{"compound": "SnAg9Mg2", "space_group": "P4/mmm, #123", "method": "r2SCAN", "unscreened intraband plasma energy [eV]": 6.49, "smallest eigenvalue of the unscreened plasma frequency tensor [eV]": 4.97, "first (lowest) plasmon energy [eV]": 7.88, "−ε′/ε″ (633 nm)": 2.2, "absorptance averaged over the solar spectrum in the opaque limit [%]": 18, "daylight transmittance of a 10 nm film [%]": 41}
{"compound": "Ga2Zn2MgSr", "space_group": "P-3m1, #164", "method": "r2SCAN", "unscreened intraband plasma energy [eV]": 4.96, "smallest eigenvalue of the unscreened plasma frequency tensor [eV]": 4.60, "first (lowest) plasmon energy [eV]": 12.32, "absorptance averaged over the solar spectrum in the opaque limit [%]": 40, "daylight transmittance of a 10 nm film [%]": 15, "hyperbolic bandwidth [eV]": 0.00}
{"compound": "Rh8La3Sr", "space_group": "R3m, #160", "method": "r2SCAN", "unscreened intraband plasma energy [eV]": 3.72, "smallest eigenvalue of the unscreened plasma frequency tensor [eV]": 3.55, "first (lowest) plasmon energy [eV]": 9.91, "−ε′/ε″ (633 nm)": 0.47, "absorptance averaged over the solar spectrum in the opaque limit [%]": 37, "daylight transmittance of a 10 nm film [%]": 25}
{"compound": "Pd12BaGe6", "space_group": "R-3m, #166", "method": "r2SCAN", "unscreened intraband plasma energy [eV]": 3.14, "smallest eigenvalue of the unscreened plasma frequency tensor [eV]": 2.88, "first (lowest) plasmon energy [eV]": 18.26, "absorptance averaged over the solar spectrum in the opaque limit [%]": 44, "daylight transmittance of a 10 nm film [%]": 29, "hyperbolic bandwidth [eV]": 0.00}
{"compound": "RhRuTa2", "space_group": "C2/m, #12", "method": "r2SCAN", "unscreened intraband plasma energy [eV]": 3.82, "smallest eigenvalue of the unscreened plasma frequency tensor [eV]": 2.88, "first (lowest) plasmon energy [eV]": 13.37, "absorptance averaged over the solar spectrum in the opaque limit [%]": 40, "daylight transmittance of a 10 nm film [%]": 16, "hyperbolic bandwidth [eV]": 0.00}
{"compound": "Th11Ru12C18", "space_group": "I-43m", "method": "r2SCAN", "unscreened intraband plasma energy [eV]": 1.88, "first (lowest) plasmon energy [eV]": 14.95, "absorptance averaged over the solar spectrum in the opaque limit [%]": 48, "daylight transmittance of a 10 nm film [%]": 26, "absorptive part ε_2 of the interband dielectric function averaged from 800 to 2500 nm": 33}
{"compound": "NiDy2As2", "space_group": "P63/mmc, #194", "method": "r2SCAN", "unscreened intraband plasma energy [eV]": 2.14, "smallest eigenvalue of the unscreened plasma frequency tensor [eV]": 1.66, "first (lowest) plasmon energy [eV]": 0.56, "spectral width of the transmission window above the plasmon [eV]": 0.00, "absorptance averaged over the solar spectrum in the opaque limit [%]": 57, "daylight transmittance of a 10 nm film [%]": 34}
{"compound": "CuMg3", "space_group": "Pnma, #62", "method": "r2SCAN", "unscreened intraband plasma energy [eV]": 5.44, "smallest eigenvalue of the unscreened plasma frequency tensor [eV]": 4.71, "first (lowest) plasmon energy [eV]": 11.03, "−ε′/ε″ (633 nm)": 2.0, "absorptance averaged over the solar spectrum in the opaque limit [%]": 16, "daylight transmittance of a 10 nm film [%]": 24}
{"compound": "Zn2Ag4Zr3", "space_group": "Cccm, #66", "method": "r2SCAN", "unscreened intraband plasma energy [eV]": 3.92, "smallest eigenvalue of the unscreened plasma frequency tensor [eV]": 2.29, "first (lowest) plasmon energy [eV]": 13.31, "−ε′/ε″ (633 nm)": 0.33, "absorptance averaged over the solar spectrum in the opaque limit [%]": 36, "daylight transmittance of a 10 nm film [%]": 15}
{"compound": "AgIn2Ga", "space_group": "Amm2", "method": "r2SCAN", "unscreened intraband plasma energy [eV]": 8.14, "smallest eigenvalue of the unscreened plasma frequency tensor [eV]": 7.53, "first (lowest) plasmon energy [eV]": 11.41, "−ε′/ε″ (633 nm)": 1.4, "absorptance averaged over the solar spectrum in the opaque limit [%]": 17, "daylight transmittance of a 10 nm film [%]": 16}
{"compound": "CaIn", "space_group": "Cmmm", "method": "r2SCAN", "unscreened intraband plasma energy [eV]": 5.17, "smallest eigenvalue of the unscreened plasma frequency tensor [eV]": 3.09, "first (lowest) plasmon energy [eV]": 10.76, "−ε′/ε″ (633 nm)": 0.51, "absorptance averaged over the solar spectrum in the opaque limit [%]": 35, "daylight transmittance of a 10 nm film [%]": 32}
{"compound": "Sc2Mg", "space_group": "Cmcm", "method": "r2SCAN", "unscreened intraband plasma energy [eV]": 2.74, "smallest eigenvalue of the unscreened plasma frequency tensor [eV]": 1.83, "first (lowest) plasmon energy [eV]": 12.10, "−ε′/ε″ (633 nm)": 0.31, "absorptance averaged over the solar spectrum in the opaque limit [%]": 41, "daylight transmittance of a 10 nm film [%]": 27}